indium-doped wurtzite GaN (33.3% of cation sites), (0001) film, -2% biaxial strain, one Ga$_{32}$In$_{16}$N$_{48}$ SQS, lowest-barrier unconstrained switching path found, 48 f.u. by HSE06 on r²SCAN+rVV10 geometries → calculated band gap E$_g$ (at the transition state) 2.17 eV